Sr13Nb4O23 (space group #5) was studied in r2SCAN, where its computed minimum direct band gap equals 3.00 eV.

Within HSE06, ordered GaSb0.5As0.5 (space group #26) is found to have a computed minimum direct band gap of 0.64 eV and a computed electronic band gap E_g with SOC included of 0.49 eV. Experimentally, GaSb0.5As0.5 (alloy, F-43m) has a band gap of 0.81 eV.

Within r2SCAN+rVV10, Mg19Cd5Te23 (space group #38) is found to have a computed minimum direct band gap of 2.07 eV.

Within HSE06, NiSiO3 (nickel metasilicate) (space group #148) is found to have a computed minimum direct band gap of 5.37 eV.

Within HSE06, Mn3PdO8·4H2O (space group P-1) is found to have a computed minimum direct band gap of 2.79 eV and a computed electronic band gap E_g with SOC included of 2.79 eV.

Ba2Sc2(B2O5)(BO3)2 (space group #2) was studied in HSE06, where its computed minimum direct band gap equals 6.31 eV.

CdZn2Sn3N6 (space group #33) was studied in HSE06, where its computed minimum direct band gap equals 1.15 eV and its computed electronic band gap E_g with SOC included equals 1.15 eV.

IrSbTe (space group #198) was studied in HSE06, where its computed minimum direct band gap equals 1.60 eV and its computed electronic band gap E_g with SOC included equals 1.18 eV.